We ran r2SCAN meta-GGA on GaAl₃O₆ [R3̄, No. 148] (at T = 600 K) and found that its lattice thermal conductivity is 8.2 W/(m K), its isotopically pure lattice thermal conductivity is 8.2 W/(m K), its lattice thermal conductivity in 100 nm grains is 6.2 W/(m K), its lattice thermal diffusivity is 2.0 mm²/s, its isochoric heat capacity is 4.20 MJ/(m³ K) and its heat capacity weighted anharmonic linewidth percent of frequency is 2.3.
When AgCrTiS₄ [I2₁2₁2₁, No. 24] (at T = 300 K) is calculated with r2SCAN meta-GGA, the lattice thermal conductivity is 2.3 W/(m K), the isotopically pure lattice thermal conductivity is 2.3 W/(m K), the lattice thermal conductivity in 100 nm grains is 1.7 W/(m K), the lattice thermal diffusivity is 1.2 mm²/s, the isochoric heat capacity is 1.94 MJ/(m³ K) and the heat capacity weighted anharmonic linewidth percent of frequency is 3.7.
We ran r2SCAN meta-GGA on Pr₂ThS₅ [Pnma, No. 62] (at T = 300 K) and found that its lattice thermal conductivity (a) is 2.1 W/(m K), its lattice thermal conductivity (b) is 2.7 W/(m K) and its lattice thermal conductivity (c) is 2.4 W/(m K).
When AmAsO₄ [I4₁/a, No. 88] (at T = 300 K) is calculated with r2SCAN meta-GGA, the lattice thermal conductivity is 6.9 W/(m K), the isotopically pure lattice thermal conductivity is 6.9 W/(m K), the lattice thermal conductivity in 100 nm grains is 4.0 W/(m K), the lattice thermal diffusivity is 2.8 mm²/s, the isochoric heat capacity is 2.47 MJ/(m³ K) and the heat capacity weighted anharmonic linewidth percent of frequency is 1.3.
When RbNdO₂ [R3̄m, No. 166] (at T = 300 K) is calculated with r2SCAN meta-GGA, the lattice thermal conductivity is 5.6 W/(m K), the isotopically pure lattice thermal conductivity is 5.7 W/(m K), the lattice thermal conductivity in 100 nm grains is 4.4 W/(m K), the lattice thermal diffusivity is 2.9 mm²/s, the isochoric heat capacity is 1.96 MJ/(m³ K) and the heat capacity weighted anharmonic linewidth percent of frequency is 2.5.
When AgGaSiS₄ [I4̄, No. 82] (at T = 600 K) is calculated with r2SCAN meta-GGA, the lattice thermal conductivity is 1.3 W/(m K), the isotopically pure lattice thermal conductivity is 1.3 W/(m K), the lattice thermal conductivity in 100 nm grains is 0.94 W/(m K), the lattice thermal diffusivity is 0.73 mm²/s, the isochoric heat capacity is 1.80 MJ/(m³ K) and the heat capacity weighted anharmonic linewidth percent of frequency is 5.4.
When Mg₂ZnN₂ [C2/m, No. 12] (at T = 300 K) is calculated with r2SCAN meta-GGA, the lattice thermal conductivity (a) is 8.9 W/(m K), the lattice thermal conductivity (b) is 8.6 W/(m K) and the lattice thermal conductivity (c) is 8.9 W/(m K).
We ran r2SCAN meta-GGA on Hf₃O₃N₂ [Cmcm, No. 63] (at T = 300 K) and found that its lattice thermal conductivity is 16 W/(m K), its isotopically pure lattice thermal conductivity is 16 W/(m K), its lattice thermal conductivity in 100 nm grains is 7.8 W/(m K), its lattice thermal diffusivity is 7.0 mm²/s, its isochoric heat capacity is 2.24 MJ/(m³ K) and its heat capacity weighted anharmonic linewidth percent of frequency is 1.4.
When SmAlO₃ [Pnma, No. 62] (at T = 600 K) is calculated with r2SCAN meta-GGA, the lattice thermal conductivity (a) is 4.6 W/(m K), the lattice thermal conductivity (b) is 4.2 W/(m K) and the lattice thermal conductivity (c) is 5.0 W/(m K).
We ran r2SCAN meta-GGA on Ba2Cu(AsO4)2 [C2/m] (at 300 K) and found that its lattice thermal conductivity is 2.3 W/(m K), its isotopically pure lattice thermal conductivity is 2.4 W/(m K), its lattice thermal conductivity in 100 nm grains is 1.9 W/(m K), its lattice thermal diffusivity is 1.3 mm²/s, its isochoric heat capacity is 1.84 MJ/(m³ K) and its heat capacity weighted anharmonic linewidth percent of frequency is 3.0.
We ran r2SCAN meta-GGA on CdBeSe₂ [I4̄2d, No. 122] (at T = 300 K) and found that its lattice thermal conductivity (a) is 7.6 W/(m K), its lattice thermal conductivity (b) is 7.6 W/(m K) and its lattice thermal conductivity (c) is 6.3 W/(m K).
We ran r²SCAN+U on FeAuF₆ [R3̄, No. 148] (at T = 300 K) and found that its lattice thermal conductivity (a) is 5.4 W/(m K), its lattice thermal conductivity (b) is 5.4 W/(m K) and its lattice thermal conductivity (c) is 8.0 W/(m K).